formula  space group  case  functional  remark  result
GeSc₂Se₂Te₂  I-4m2, No. 119  -  DFT-PBEsol  doubtful: the gap is so narrow that the bands may be inverted  mean electron effective mass 0.44 m_e
MgZnSnO4  Imma  +2% biaxial strain in the (001) plane  rigid-ion Morse (force field)  -  volume 11.6 Å³/atom